r2SCAN meta-GGA predicts that N3SiTa (Pca2_1) has a heat of formation of -1.08 eV per atom. r²SCAN+rVV10 gives YRhGaSb3 (P-3m1) a magnetic moment of 0.00 μB per atom.